Crystal; Symmetry; System; Functional; Mean distance from Cs to its 8 nearest neighbours [Å]; Mean distance from Rb to its 8 nearest neighbours [Å]
ordered Cs0.5Rb0.5CN; Pm, No. 6; SL with (m, n) = (1, 1); HSE06; 3.389; 3.332